Formula; Case; Theory; Remark; co-adsorption energy of the two reactant molecules (negative if bound) [eV]
amorphous SiO2 with 1.4 free OH per nm²; "etch step (*O)SiF3 + HF(g) + H2O(g) → *OH + H2O(g) + SiF4(g) (HF breaking the last Si-O back bond, with H2O as the proton's relay; once the site has reacted with 2 HF), at the Si that starts bonded to F at 1.56, F at 1.57, F at 1.58 and O at 1.59 Å, whose 1.59 Å bond breaks, 1.45 nm² cell"; rev-vdW-DF2//r²SCAN+rVV10; "not checked against measurements; one patch of a glass that a learned potential made; one site of one small amorphous model; the surface is metastable, as it has a lower form"; -1.88
(0001)-oriented β-Si3N4 covered by NH2 and NH species at respective areal densities of 6.0 and 6.0 per nm²; "etch step (*N)2(*NH)Hf(NH2) + HF(g) + H2O(g) → (*N)2(*NH)HfF + H2O(g) + NH3(g) (HF replacing NH2, with H2O as the proton's relay; Hf in place of the reacting Si atom; the site also has a dative bond to *NH), 1.50 nm² slab model"; RPBE//r²SCAN+rVV10; "not checked against measurements; a proton is already shared or passed in the adsorbed state"; -0.93